## WC (tungsten carbide) (P-6m2, No. 187), dissolved Sc, rich limits set by the pure elements or spontaneous vacancies, ignoring other compounds
optB86b-vdW on r²SCAN geometries results
remark: the same calculation in r2SCAN missed its lab check; may not be converged with the cell's size; this route is in doubt
activation energy for W-vacancy-mediated diffusion at equilibrium under W-rich conditions, referenced to the most stable site: 9.74 eV
equilibrium activation energy Q for diffusion via W vacancies in the C-rich limit, measured from its lowest-energy site: 9.25 eV

## WSi2 (tungsten disilicide) (I4/mmm, No. 139), dissolved Re, rich limits set by the pure elements or spontaneous vacancies, ignoring other compounds
r2SCAN meta-GGA results
remark: this method missed its lab check; may not be converged with the cell's size; this route is in doubt
activation energy for W-vacancy-mediated diffusion at equilibrium under W-rich conditions, referenced to the most stable site: 10.24 eV
equilibrium activation energy Q for diffusion via W vacancies in the Si-rich limit, measured from its lowest-energy site: 9.31 eV